DFT results

According to r2SCAN's bands fitted to HSE06's (with spin-orbit coupling), TaCu3Te2Se2 (Cmm2, orthorhombic) has an energy gap E_g of the band structure used, at the HSE06+SOC level of 1.73 eV. At the r²SCAN level, AuRhNb6 (Pm-3, cubic) shows a plasma frequency anisotropy ω_p,mid/ω_p,max along the principal axes of 1, a planar-surface α_s of 31 %, a luminous transmittance in daylight (10 nm film) of 12 %, a plasmonic FOM (−Re ε/Im ε) at 633 nm of 0.22, a 633 nm reflectivity of 65 % and a reflectance difference between polarizations at 633 nm of 0 points. At the r²SCAN level, CoSb2-type RhP2 shows a density of 6.04 g/cm3, an E_hull (compound itself excluded from the hull) of -39 meV per atom and a cohesive energy of 4.81 eV/atom. In the lab, it shows a density of 6.12 g/cm³ (arsenopyrite, 298 K). At the r²SCAN level, the (101) surface of Ta8Fe (I4/mmm) shows a surface energy of 2.78 J/m2. According to r2SCAN, from the optical spectrum, W3Ti (Immm, orthorhombic) has an intraband plasma frequency of 5.76 eV. According to r2SCAN, at 300 K with vibrations, Ga2GeS (I-42d, tetragonal) has a V(300 K) from r2SCAN with phonon contributions of 22.29 Å^3/atom. According to HSEsol, of the electrons alone, at long wavelengths, Sr2OTe (P4/nmm, tetragonal) has a birefringence of 0.084 and a n of 2.086. According to r²SCAN, Zr2N (P42/mnm) has a line resistivity at 8 nm linewidth and 300 K (square cross-section, r2SCAN with any spin-orbit coupling correction) of 22.3 uOhm cm, a τ_Drude(300 K) of 11.3 fs, a Ziman resistivity ρ_e-ph at T = 77 K (r²SCAN plus SOC correction, if any) of 2.68 uOhm cm, a Drude plasma frequency calculated with r2SCAN of 3.98 eV, a r2SCAN phonon-limited temperature coefficient of resistivity α at 300 K with any correction for spin-orbit coupling of 0.420 % per K and a maximum-to-minimum directional resistivity ratio from r2SCAN with any spin-orbit coupling correction of 2.81.